{"compound": "bare Ru(0001) slab", "system": "surface Ru atom (bonded to 9 Ru, and to B and Cl of the adsorbate; 0.1 Å above the adsorbate-free surface's top heavy atom; one of 3 alike) beside intact adsorbed BCl3, surface coverage 0.99 nm⁻²", "method": "r2SCAN ΔSCF on r2SCAN+rVV10 geometries", "remark": "its lab check passed, but had no case like this; at best metastable, as a reacted form is lower", "BE(Ru 3d5/2) relative to the Fermi edge with single-line experimental calibration [eV]": 279.75, "Ru 3d5/2 CLS relative to the substrate component [eV]": -0.25, "initial-state contribution to the Ru 3d5/2 core-level shift relative to the substrate peak [eV]": -0.21, "final-state (screening) contribution to the Ru 3d5/2 binding energy shift from the substrate line [eV]": -0.04}
{"compound": "AlH2(acac) adsorbed on Ir(111)", "system": "acac: acetylacetonate", "method": "rev-vdW-DF2", "remark": "a bond is so stretched that an adsorbate may be little more than its pieces", "shortest adsorbate-to-substrate Al–Ir bond distance [angstrom]": 2.43, "shortest adsorbate-to-substrate H–Ir bond distance [angstrom]": 1.62, "maximum C-C bond length within the adsorbate [angstrom]": 1.49, "max. Al-O bond length (adsorbate) [angstrom]": 1.83, "C–O bond distance in the adsorbate [angstrom]": 1.30, "Al–H bond distance in the adsorbate [angstrom]": 2.01}
{"compound": "dissociative (e,2e) ionization of gas-phase ScO(OH) to OH⁺ and neutral ScO", "method": "ωB97M-V//ωB97X-D3(BJ)", "remark": "not checked against measurements", "thermodynamic threshold energy at 0 K [eV]": 17.76}
{"compound": "non-crystalline In-Zn oxide of metal composition In:Zn = 1:3", "system": "O atom (neighbours Zn at 1.93 Å (which has 4 O), Zn at 2.03 Å (4 O), Zn at 2.11 Å (4 O), In at 2.15 Å (5 O); 2.37 Å from the defect) at an O vacancy holding one H (charge -1; as H on metal; the missing O was bonded to 1 In and 3 Zn; nearest metals Zn at 1.5 Å, Zn at 2.0 Å, Zn at 2.1 Å, In at 2.1 Å and In at 3.5 Å)", "method": "HSE06 on r2SCAN geometries", "remark": "such values missed their lab check; a learned potential made the glass; it may ionize in a larger cell; metals trap two of the electrons, and in HSE06 such forms are almost never as stable as charge +1; the sign means little, as η is near 1", "¹⁷O quadrupole coupling C_Q (eQV_zz/h) [MHz]": -2.82, "electric field gradient asymmetry parameter": 0.98}
{"compound": "4H-SiC", "space_group": "P63mc, hexagonal", "system": "missing silicon atom next to a carbon-on-silicon antisite (VSi–CSi), 4H polytype, charge -2, spin 1, on the hexagonal site of Si and the quasi-cubic site of Si, about C1 symmetry, nucleus: Si with 4 C at 1.87 to 1.91 Å, 1.89 Å from the atom with the most spin, mean of 2 alike", "method": "r2SCAN on HSE06 geometries", "integrated spin magnetization in the atom's Voronoi volume [electrons]": 0.004}
{"compound": "borosilicate glass with an atomic ratio B:Si = 4:15 (modeled as Si30B8O72)", "system": "reaction B-O + HF → B-F + H-O of one molecule with one B-O bond, at one 1.36 Å bond picked as typical, with the attacked B bonded to 3 O, and the leaving O to 1 B and 1 Si at an angle of 145° to the bond, before the molecule comes", "method": "r2SCAN+rVV10", "remark": "the glass is a bond-switching model", "attacked-B Bader charge [e]": 2.43, "Bader charge of the leaving oxygen [e]": -1.63}
{"compound": "gaseous Cu2(C9H19N2O)2 (C9H19N2O has SMILES CCOC(=NC(C)C)[N-]C(C)C)", "system": "from the crystal with space group P21/c, 2 formula units per primitive cell", "method": "rev-vdW-DF2", "molecular dipole moment [D]": 1.08, "harmonic frequency of the softest vibrational mode [cm⁻¹]": 8, "average Cu-N bond distance [angstrom]": 1.870, "mean bridged Cu-Cu distance [Å]": 2.446}
{"compound": "H-transfer step from adsorbed CH3CHCH to the Rh(211) surface, CH3CHCH* → CH3CCH* + H*", "method": "r2SCAN+rVV10//rev-vdW-DF2", "remark": "not checked against measurements; the slab's lower magnetic state isn't used", "Δ_rE for separately adsorbed species [eV]": -0.69}
{"compound": "isolated SnO2(001) slab of 4 cation planes built from the α-PbO2-like Pbcn phase", "system": "indexed with a = 4.7 Å, b = 5.7 Å, c = 5.2 Å, no adsorbates", "method": "r2SCAN+rVV10", "remark": "not checked against measurements; it may have no barrier to the lower form; only metastable", "surface stress component parallel to the 4.72 Å lattice vector (positive = tensile) [N/m]": 2.81, "surface stress ⊥ 4.72 Å cell edge (+ tensile, − compressive) [N/m]": 2.53, "magnitude of the surface shear stress along the 4.72 Å cell edge [N/m]": 0.00}
{"compound": "P21/c Hf0.5Zr0.5O2 co-doped with 12.5% La and 6.25% Ge on the cation sublattice, charge-compensated by vacancies on 3.12% of O sites", "system": "unstressed, disorder represented by a single Hf13Zr13La4Ge2O62 quasirandom cell", "method": "DFT-r2SCAN", "remark": "not checked against measurements", "direction-averaged optical permittivity": 4.64}
{"compound": "Ir3Lu2Si5", "space_group": "Ibam, orthorhombic", "system": "r²SCAN geometry, c < a < b setting", "method": "PBEsol + Boltzmann transport with a constant relaxation time", "remark": "the same calculation in r2SCAN missed its lab check on Hall coefficients for a constant mean free path", "weak-field ordinary Hall coefficient at 295 K with the magnetic field along the a axis [×10⁻¹⁰ m³/C]": 9.26, "weak-field ordinary Hall coefficient at 295 K with the magnetic field along the b axis [×10⁻¹⁰ m³/C]": -1.16, "ordinary weak-field Hall coefficient at 295 K with the field along the c axis (negative for electron-like carriers) [×10⁻¹⁰ m³/C]": 6.46, "295 K ordinary Hall coeff. (low field, avg. over directions, − for electrons, + for holes) [×10⁻¹⁰ m³/C]": 4.85}
{"compound": "bare Mo(110) slab", "system": "C atom (in C4H9S; bonded to 2 H and 2 C; the lower in binding energy of 2 such) of reacted BuSH (split into C4H9S (on Mo) and H (on Mo)), surface coverage 0.89 nm⁻²", "method": "RPBE ΔSCF on r2SCAN+rVV10 geometries", "remark": "not checked against measurements; other products may be lower", "core-level C 1s binding-energy shift (relative to C bonded to 2 H and 2 C in gaseous BuSH, 1.52 and 1.53 Å from its heavy neighbours, after adding the adsorbate-free surface's work function) [eV]": -1.32}
{"compound": "scission of the Si-N bond of Si(NH2)F2-N(SiH3)2 (a Si3N4 model cluster) by HF2⁻ in aqueous solution", "system": "microsolvated by 3 extra waters, 1 mol/L etchant, associative route, not the most favorable path found", "method": "LC-ωPBE-D3(BJ)/SMD//B3LYP-D4", "remark": "this method missed its lab check; ωB97M-V's Si-N barriers are far below those from measured etch rates", "Gibbs free energy barrier at 25 °C (largest rise from the reactants or any preceding minimum) [kJ/mol]": 71.1}
{"compound": "gas-phase electron-impact dissociative ionization e + PtF6 → PtF5⁺ + F + 2e", "method": "r2SCAN-D4//ωB97X-D3(BJ)", "remark": "not checked against measurements", "thermodynamic threshold energy at 0 K [eV]": 15.23}
{"compound": "the reactant complex of the gas-phase ligand exchange WOCl4 + BH3 → WH(O)Cl3 + BH2Cl", "system": "singlet", "method": "ωB97X-D3(BJ)", "W–Cl distance (bond broken in the reaction) [angstrom]": 2.27, "Mayer bond order for the tungsten–chlorine bond that undergoes cleavage in the reaction": 1.19, "B–H distance (bond broken in the reaction) [angstrom]": 1.34, "Mayer bond order for the boron–hydrogen bond that undergoes cleavage in the reaction": 0.48, "W–H separation for the bond created by the reaction [angstrom]": 1.90, "W-H Mayer bond order (bond formed by the reaction)": 0.45}
{"compound": "bond breaking in a free LiH molecule to give neutral Li and H atoms", "method": "PBE0-D3(BJ)//ωB97X-D3(BJ)", "remark": "not checked against measurements", "energy required to break the bond at T = 0 K [eV]": 2.17}
{"compound": "aqueous oxidation of the Si-H bond of Si(SiH3)(NH2)(OH)-H (a cluster model of silicon with nitrogen) by HO2⁻", "system": "with 3 extra water molecules treated explicitly, 1 mol L⁻¹ etchant, oxidation via a multistep mechanism", "method": "LC-ωPBE-D3(BJ)/SMD//B3LYP-D4", "remark": "this method missed its lab check", "Gibbs free energy of association of the separated reactants into the reactant complex at 25 °C [kJ/mol]": -0.2, "free energy of the Si–O bond-forming transition state TS1 relative to the isolated reactants at 25 °C [kJ/mol]": 25.0, "Gibbs free energy of the intermediate (adduct) relative to the separated reactants at 25 °C [kJ/mol]": 8.3, "second transition-state free energy at 25 °C for oxygen–hydrogen bond formation with hydrogen transfer and cleavage of the Si–H and O–O bonds, referenced to infinitely separated reactants [kJ/mol]": 74.1, "relative free energy of the product complex (PC) at 25 °C, with the sum of the isolated reactants set to zero [kJ/mol]": -444.6}
{"compound": "gas-phase electron-impact dissociative ionization e + GeHI → GeI⁺ + H + 2e", "method": "B2GP-PLYP-D3(BJ)//ωB97X-D3(BJ)", "remark": "not checked against measurements", "thermodynamic threshold energy at 0 K [eV]": 9.80}
{"compound": "the gas-phase ion-pair formation e⁻ + ZrI4 → ZrI3⁺ + I⁻ + e⁻", "method": "B2GP-PLYP-D3(BJ)//ωB97X-D3(BJ)", "remark": "not checked against measurements", "thermodynamic threshold energy at 0 K [eV]": 7.95}
{"compound": "layered hexagonal GaN (layers constrained to be planar) with 50% of the cations replaced by Sc atoms that fill adjacent basal planes one after another", "system": "unstrained Ga24Sc24N48 supercell", "method": "DFT (LDA)", "remark": "not checked against measurements", "relative energy with respect to the wurtzite phase [meV per formula unit]": 61.5}
{"compound": "La,Y-codoped polar orthorhombic (Pca2_1) Hf0.5Zr0.5O2 with La on 3.12% and Y on 3.12% of the cation sites and compensating vacancies on 1.56% of the O sites", "system": "zero external stress, one Hf15Zr15LaYO63 SQS supercell, one domain, index 1 for the long axis and 3 for the polar axis, pointing along P relative to fluorite", "method": "r2SCAN+rVV10", "clamped-ion piezoelectric coefficient e33 [C m⁻²]": 0.59, "internal-strain part of the piezoelectric stress constant e33 [C m⁻²]": -2.17, "frozen-ion elastic constant C33 [GPa]": 424}
{"compound": "the reaction SiFN(CH3)2* → N(CH3)2* + SiF* on Si-terminated tetragonal WSi2(112)", "method": "harmonic transition-state theory on rev-vdW-DF2", "remark": "this method missed its lab check on barriers; the surface itself rearranges", "log10(k_f/s⁻¹) at 200 °C": 12.3, "log10(k_f/s⁻¹) at 300 °C": 12.5, "log10(k_f/s⁻¹) at 400 °C": 12.6, "log10 of the reverse rate coefficient in s⁻¹ per surface site at 300 °C, for unit coverages of the reacting species": 10.9}
{"compound": "amorphous Ga2O3", "system": "Ga atom (neighbours O at 1.83, 1.86, 1.86 and 1.87 Å; nearest metal Ga at 3.05 Å; 4.07 Å from the defect) at an O vacancy (charge +1; the missing O was bonded to 3 Ga; nearest metals Ga at 1.7 Å, Ga at 1.9 Å, Ga at 2.4 Å, Ga at 3.3 Å and Ga at 3.6 Å)", "method": "LAK on r2SCAN geometries", "remark": "not checked against measurements; a learned potential made the glass; the isotropic part lacks core polarization; this form is never the stable one in HSE06", "isotropic ⁶⁹Ga hyperfine interaction A_iso [MHz]": 85.7, "⁶⁹Ga principal hyperfine coupling (smallest in magnitude) [MHz]": 82.6, "principal ⁶⁹Ga hyperfine coupling constant of intermediate magnitude [MHz]": 82.8, "largest-magnitude ⁶⁹Ga A-tensor principal component [MHz]": 91.7}
{"compound": "gaseous Co(dmp)3", "system": "dmp: 3-dimethylaminopropyl", "method": "PBE0-D3(BJ)", "remark": "a ground state's spin is unsure", "shortest center-to-ligand Co-C distance [angstrom]": 1.920, "max. Co-C bond length (central atom to ligand) [angstrom]": 1.932, "shortest center-to-ligand Co-N distance [angstrom]": 2.423, "max. Co-N bond length (central atom to ligand) [angstrom]": 2.489, "intrinsic atomic orbital (IAO) charge of the central Co atom [e]": 0.82, "q(Co) of the central atom from Bader analysis [e]": 0.84}
{"compound": "two-atom system of uncharged Kr and Ir in free space", "system": "lowest state found, impact parameter b = 0, vs. E_cm", "method": "scalar-relativistic CCSD(T)", "remark": "not checked against measurements", "r_min at 300 eV [angstrom]": 0.942, "r_min at 1000 eV [angstrom]": 0.696, "r_min at 3000 eV [angstrom]": 0.512}
{"compound": "gas-phase dissociation SbEt⁺ → Sb + C2H5⁺", "method": "ωB97M-V//ωB97X-D3(BJ)", "remark": "not checked against measurements", "dissociation energy at 0 K [eV]": 2.18}
{"compound": "polar orthorhombic ZrO2 (No. 29) with 3.12% of the anions replaced by N and 1.56% of the O sites vacant to balance charge", "system": "Zr32O61N2 supercell, +2% biaxial strain in the (001) film plane", "method": "DFT-PBEsol", "remark": "not checked against measurements", "average clamped static dielectric constant": 28.7, "out-of-plane static dielectric constant at fixed strain": 29.8, "direction-averaged optical permittivity": 5.60, "static dielectric constant for E ∥ a (long axis), clamped cell": 24.3, "static relative permittivity ε_r along the b axis at constant strain": 32.1, "ε_33^S (static, polar axis c)": 29.8}
{"compound": "3-atom Ti nucleus on a Ta(110) substrate", "system": "most stable configuration found, no reaction with the surface", "method": "RPBE", "remark": "the same calculation in r2SCAN+rVV10 missed its lab check", "−E_form per atom of the adsorbed cluster, relative to isolated adatoms (positive = stable) [eV]": 0.29, "E_(N−1) + E_1 − E_N (adsorbed clusters and isolated adatom) [eV]": 0.56, "formation energy per atom relative to the bulk metal [eV]": 0.09, "cohesive energy per atom of the adsorbed cluster, including its bonding to the surface, vs. free atoms (positive = bound) [eV]": 4.72}
{"compound": "c-BP", "system": "cobalt atom occupying a boron lattice site (CoB), net charge +1, 1 unpaired e⁻, 1E20 defects/cc, free-carrier scattering omitted", "method": "PBEsol (partly with r2SCAN force constants) + T-matrix and Boltzmann transport", "remark": "the same calculation in r2SCAN missed its lab check on dopants that give free carriers; leaves out scattering by the defect's spin or reorientation; rough, as its spin state depends on the k-points", "avg. phonon-defect relaxation rate 1/τ_def (f = 1.5 THz) [ns⁻¹]": 2.8, "avg. phonon-defect relaxation rate 1/τ_def (f = 2 THz) [ns⁻¹]": 16, "avg. phonon-defect relaxation rate 1/τ_def (f = 3 THz) [ns⁻¹]": 780, "avg. phonon-defect relaxation rate 1/τ_def (f = 4 THz) [ns⁻¹]": 120, "avg. phonon-defect relaxation rate 1/τ_def (f = 6 THz) [ns⁻¹]": 180, "avg. phonon-defect relaxation rate 1/τ_def (f = 8 THz) [ns⁻¹]": 130}
{"compound": "2H-WS2", "space_group": "P63/mmc, hexagonal", "system": "nickel atom occupying a tungsten lattice site (NiW)", "method": "DD-RSH-CAM", "remark": "a lower state may be missing; this method missed its lab check", "lowest charge state that is stable [e]": -2}
{"compound": "hydroxylated anatase TiO2(001) with 4.7 terminal OH/nm²", "system": "reaction O-H* + O-Ti(NMe2)3* → (O)2Ti(NMe2)2* + HNMe2 (later ligand exchange; following O-H* + Ti(NMe2)4 → O-Ti(NMe2)3* + HNMe2; the grafted Ti is bonded to one O of the surface), surface cell area 1.28 nm²", "method": "r2SCAN+rVV10", "remark": "may be largely strain", "change in the reaction energy on including ZPE, with the products fully separated [eV]": -0.01}
{"compound": "methyl-terminated OSG (SiCOH) with Me/Si ≈ 0.67 (Si27C18O45H54 cell)", "system": "one H2O molecule, at the critical doorway of a single cell, a ring made of 7 Si and 7 O, centred 2.22 Å from the nearest atom in the unperturbed glass structure, closest approach (H–H) of 1.95 Å", "method": "r2SCAN+rVV10", "remark": "the glass is a bond-switching model; a lower path may be missing", "diffusion jump length λ [angstrom]": 1.9, "net displacement of the most displaced host atom in the barrier-crossing event [angstrom]": 1.3, "ΔE‡ for that one hop from the shallower to the deeper site (coarser settings) [eV]": 0.04, "ΔE‡ for that one hop from the deeper to the shallower site (coarser settings) [eV]": 0.25}